DFT results

MACE-MPA-0 (machine-learned potential) run on Ir₄Pd₃Au₃ (Pmmn, orthorhombic), 2 + 2 superlattice finished: compression modulus = 197 GPa
MACE-MPA-0 (machine-learned potential) run on CoCuP₄ (P-1, triclinic) finished: compression modulus = 120 GPa